{"compound": "C8H14ClNO", "space_group": "P2_1, No. 4", "method": "r2SCAN+rVV10", "m* of holes at 2° from the a-axis [m0]": 2.1, "hole mass along the b-axis [m0]": 2.2}
{"compound": "ordered Ba0.5Ca0.5Se", "space_group": "R-3m, No. 166", "method": "r2SCAN+rVV10", "hole eff. mass (ab plane) [m0]": 0.85, "hole effective mass along [001] [m0]": 0.61}
{"compound": "MgTi2O4", "space_group": "Imma", "method": "r2SCAN+U", "hole effective mass along [001] [m0]": 3.4, "hole effective mass along a [m0]": 5.0, "hole mass along the b-axis [m0]": 6.1}
{"compound": "Cs2S4W", "space_group": "Pnma, No. 62", "method": "r2SCAN+rVV10", "hole mass along the b-axis [m0]": 1.6, "hole effective mass along [001] [m0]": 2.5, "hole effective mass along a [m0]": 7.6}
{"compound": "Cl12Mn5Na", "space_group": "C2/m, No. 12", "method": "r2SCAN+U+rVV10", "m_h at 12° to [001] [m0]": 7.9, "hole mass along the b-axis [m0]": 16, "hole effective mass at 12 degrees from the direction perpendicular to the bc plane [m0]": 30}
{"compound": "C4H7NO2S", "space_group": "P2_12_12_1, No. 19", "method": "r2SCAN+rVV10", "hole effective mass along a [m0]": 3.0, "hole effective mass along [001] [m0]": 5.7}
{"compound": "Er2K2NpSe6", "space_group": "C2/m, No. 12", "method": "r2SCAN+rVV10", "hole mass along the b-axis [m0]": 2.4, "hole effective mass along a [m0]": 6.0}
{"compound": "Ba3Bi2O", "space_group": "Pbam", "method": "r2SCAN+rVV10", "hole effective mass along [001] [m0]": 0.28, "hole effective mass along a [m0]": 1.2, "hole mass along the b-axis [m0]": 3.0}
{"compound": "Ba2Mg2MnF10", "space_group": "C2/m", "method": "r2SCAN+U", "hole mass along the b-axis [m0]": 15, "hole effective mass along a [m0]": 43}
{"compound": "Au3FrK2Sb2", "space_group": "R-3m, No. 166", "method": "r2SCAN+rVV10", "hole eff. mass (ab plane) [m0]": 0.61, "hole effective mass along [001] [m0]": 0.26}
{"compound": "O2Si", "space_group": "Cmcm, No. 63", "method": "DFT (r2SCAN)", "hole effective mass along [001] [m0]": 1.1, "hole mass along the b-axis [m0]": 1.7, "hole effective mass along a [m0]": 6.2}
{"compound": "C12H15NO8S", "space_group": "P2_1, No. 4", "method": "r2SCAN+rVV10", "effective hole mass 14° away from the [10−1] direction [m0]": 12, "hole mass along the b-axis [m0]": 37}